alpha-quartz SiO2 (space group P3221), Mg on Si's site next to Mg on Si's site, in its lowest form at each charge | DD-r2SCAN (remark: depends on the cell's size; not checked against measurements) | linear pressure coefficient of ε(0/-1) − E_VBM 47 meV/GPa | pressure coefficient of the depth of the (0/-1) charge transition level below the conduction band edge 82 meV/GPa